At the HSE06+D3(BJ)//r2SCAN+rVV10 level, adsorbed Pt cluster of size n = 4 on an isolated MoS<sub>2</sub> monolayer with a 1/16 fraction of S vacancies in its top S plane (most stable structure located, not reacted with the substrate) (remark: the same calculation in r2SCAN+rVV10 missed its lab check) shows an E<sub>b</sub>/n relative to isolated gas-phase atoms (positive = bound) of 4.38 eV.